Ag2HgSnS4 (I-42m), +1% uniaxial strain along [001] by MACE-MPA-0 (machine-learned potential) => softest optical mode frequency at q = 0 (negative if unstable) 31.43 cm^-1
Cd₃Zn₂S₃Se₂ (R3m) by r2SCAN => formation energy from the elements -0.80 eV per atom